DFT results

[rev-vdW-DF2] the reaction cyclo[C(CH(CH3)2)CH2CH2C(CH3)CHCH]* → cyclo[C(CH(CH3)2)CHCH2C(CH3)CHCH]* + H* on Ru(0001) (remark: this method missed its lab check): activation barrier relative to the adsorbed reactant = 0.36 eV, apparent activation energy relative to the gas-phase reactant = -2.12 eV
[HSE06] FeSi-type RuSi [P213], interstitial F (remark: a lower state may be missing; a further charge may be stable; this method missed its lab check): maximum stable charge state, q_max = 1 e, lowest thermodynamically stable charge state = 0.00 e
[HSE06 on r²SCAN geometries] added zinc atom in amorphous SiOₓ at x = 1.75, charge +1, Fermi level at mid-gap, mean over cells' lowest sites (remark: not checked against measurements; the glass is a bond-switching model): solution energy relative to an isolated Zn atom = 1.62 eV
[ωB97M-V//ωB97X-D3(BJ)] F⁻ loss from gaseous TiF4(py) upon electron attachment to leave TiF3(py), py: pyridine (remark: not checked against measurements): reaction threshold energy from thermochemistry at 0 K = 1.87 eV
[vdW-DF2] CoCp(CO)2 adsorbed on TiN(111), with a full layer of O in the places of the next N, and H on one O in three, coverage 1.08 per nm², intact (remark: not checked against measurements; an idealized termination): adsorption energy (negative if bound) = -0.80 eV
[BEEF-vdW on rescaled rev-vdW-DF2 geometries] one sulfur atom incorporated on the cobalt sublattice of CoSi2 at 3.8 Å below the silicon-terminated (111) face (remark: the same calculation in rev-vdW-DF2 missed its lab check on pure metals; the thin clean slab is slightly more stable with its upper planes slid): reaction energy for replacing one Co with S, consuming H2S(g) and forming H2(g) and ferromagnetic Co(s) = 2.19 eV
[r2SCAN] cubic Cu [Fm-3m], pair of substitutional chlorine (replacing copper) and interstitial oxygen atoms, 108-site supercell, 3.53 Å apart, sharing 1 host neighbour, O beside 6 Cu: d_min(O-Cu) = 1.92 angstrom
[r²SCAN+rVV10] alpha-MoTe2, Te-site As: Q_Bader(As), q = 0 = -0.49 e, Q_Bader(As), q = -1 = -0.53 e
[r²SCAN+rVV10] Re(0001) at a terrace loading of 1.0 F/nm², etch step *ReF3 + *F → ReF4(g) (the Re is an adatom, and takes F from the terrace), 1.05 nm² cell (remark: not checked against measurements; the open-shell product is less sure): ΔEr for forming the separated products = 4.58 eV, product desorption energy = 4.07 eV, E_des of the product from its lowest-energy adsorbed state found = 4.14 eV
[ωB97M-V//PBE0-D3(BJ)] the gas-phase reaction Zr(NMe2)4(py) → Zr(NMe2)4 + pyridine, py: pyridine (remark: not checked against measurements): bond-breaking enthalpy at 298 K = 60.5 kJ mol⁻¹, ΔG (298 K, 1 bar) = 7 kJ mol⁻¹, ΔG (500 K, 1 bar) = -31 kJ mol⁻¹, ΔG (700 K, 1 bar) = -68 kJ mol⁻¹
[HSE06] wurtzite ZnO [P63mc], Ru on Zn's site, in its lowest form at each charge (remark: not checked against measurements): Fermi level above EV at which the stable charge state changes between +1 and 0, for a hydrostatic volume change of -1.5% = 2.207 eV, Fermi level above EV at which the stable charge state changes between +1 and 0, for a hydrostatic volume change of +1.5% = 2.247 eV, ε(+1/0) − E_VBM at +2% biaxial (001) strain = 2.268 eV, thermodynamic transition level (+1/0) relative to the valence band maximum, uniaxial stress along [100] giving -1% strain, energetically preferred orientation = 2.195 eV, thermodynamic transition level (+1/0) relative to the valence band maximum, uniaxial stress along [100] giving +1% strain, energetically preferred orientation = 2.202 eV
[r2SCAN] O-site F dopant in amorphous InGaZnO (In/Ga/Zn = 1/3/2), at an O site originally bonded to Ga at 1.82 Å, Ga at 1.83 Å, Zn at 1.99 Å (remark: a learned potential made the glass; not checked against measurements; one site in one model; the ion has left its site, so it's more like an interstitial near a neutral vacancy): transition level ε(+1/-1) measured down from the CBM = -0.43 eV